Computed values

[TASK] N on O's site with added F near the interface of amorphous SiO2 on amorphous InGaZnO4, 6.5 Å into the amorphous InGaZnO4 from interface 1 (remark: one site in one model; a metastable level in HSE06; the glass itself may hold the carrier; includes a wider rearrangement of the stack; its depth differs with its charge; the same calculation in HSE06 missed its lab check): +1/0 CTL referenced to the VBM of amorphous InGaZnO4 = 1.89 eV